Calculated properties

DSH gives NaMg2AlS4 (sodium magnesium aluminum sulfide) (space group I-42m, No. 121) (+1.2% (100) biaxial strain) a calculated band gap of 5.4 eV.
PET-OMat-S (machine-learned potential) gives CuHf2As3 (space group P-4m2) a shear modulus (Hill average) of 32.41 GPa, a Young's modulus (Hill average) of 88.43 GPa, an elastic constant C11 of 155.9 GPa, an elastic constant C12 of 93.63 GPa, an elastic constant C13 of 82.05 GPa and an elastic constant C33 of 149.6 GPa.
DFT (PBEsol) predicts that BaYAgSSe2 (space group Cmcm, No. 63) has a calculated smallest direct gap of 1.634 eV.
r2SCAN+D3(BJ) predicts that NaAgO2 (sodium silver oxide) (space group C2/c, No. 15) (remark: without LO-TO splitting) has a highest zone-center phonon of 590 cm-1.